Simulation summary

crystal; symmetry; theory; highest polar LO phonon frequency [cm⁻¹]
KCoO2; No. 122; r2SCAN+U and HSE06; 753
MnPdAsO6; C2/c; r2SCAN+U and HSE06; 726
Cs3Er2Br9; R-3c; r2SCAN and r2SCAN+rVV10; 210
MnSnF6; R-3; r2SCAN+U and HSE06; 634
MnCrO3; No. 2; r2SCAN+U and HSE06; 749
BaGaAlS4; P4/nbm; r2SCAN and r2SCAN+rVV10; 501
BaPdO2; No. 63; r²SCAN; 638
PtSe; No. 131; r²SCAN; 272
YAgZrS4; No. 74; r²SCAN; 352
ZrV2O7; No. 205; r²SCAN; 1027
Rb5SiO4(OH); No. 12; r²SCAN; 3784
Ba2H3Br; No. 164; r²SCAN; 996
AgBSe2; No. 12; r2SCAN and r2SCAN+rVV10; 819
NaHf2(AsO4)3; No. 167; r²SCAN; 1041
GaAl3N4; No. 6; r²SCAN; 884
alpha-Pb3V2O8; C2; r²SCAN; 901
Te2SO7; Pmn21; r2SCAN and r2SCAN+rVV10; 1228
K3Cu3As2; No. 166; r²SCAN; 298
YAsS3; No. 40; r2SCAN and r2SCAN+rVV10; 374
La3AgSnS7; No. 173; r²SCAN; 400
In2Te3; No. 9; r2SCAN and r2SCAN+rVV10; 197
NaGaCr2O8; No. 12; r²SCAN; 1067
Ag5MgSbO6; No. 163; r²SCAN; 637
Hg2CdS3; No. 36; r2SCAN and r2SCAN+rVV10; 296